Compound & Case & Functional & Remark & Zr 3d5/2 CLS relative to the substrate component [eV] \\
\hline
clean m-ZrO$_{2}$(-111) & surface Zr atom (bonded to 6 O, and to N of the adsorbate; 0.8 Å below the adsorbate-free surface's top heavy atom) beside reacted Ta(NtBu)(NEt2)3 (split into C12H29N3Ta (on O and Zr) and C4H10N (on Zr)), coverage 0.56 per nm² & HSE06 ΔSCF on r2SCAN+rVV10 geometries & its lab check passed, but had no case like this; other products may be lower; less sure for a transition metal in a compound & 0.18 \\